Q: What does SCAN give for hexagonal WC [P-6m2]?
A: The DOS within ~0.2 eV of EF is 0.136 states/eV per atom.

Q: What does PBEsol give for CN3Nb2Ti2 [Pm, no. 6]?
A: The DOS within ~0.2 eV of EF is 0.684 states/eV per atom, the Hill shear modulus is 164.0 GPa, the E_Hill is 413.9 GPa, the Poisson's ratio νH in the Hill approximation is 0.262, the polycrystalline longitudinal sound velocity is 8.668 km s⁻¹ and the transverse elastic wave velocity in the polycrystal is 4.923 km s⁻¹.